Computed values

| Formula | Symmetry | System | Method | Result |
|---|---|---|---|---|
| Y7CoI12 | R-3, no. 148 | neutral missing Y atom (6-fold site), 40-atom cell | DFT (r2SCAN) | total spin magnetic moment of the cell 3 μB; largest local magnetic moment (spin contribution) 0.611 μB |
| Hf3C2N(10-10) | P-3m1, no. 164 | 5.6 Å film | DFT (r2SCAN) | ⟨d_NN⟩ 2.086 Å; z_max − z_min of the slab's atomic positions 4.332 Å; minimum nearest-neighbour distance 2.051 Å |